| crystal | symmetry | functional | remark | formation energy [eV/atom] |
|---|---|---|---|---|
| VSn2S2Se4 | Cm | r²SCAN+D3(BJ) | doubtful: it includes the strain energy of another functional's geometry | -0.54 |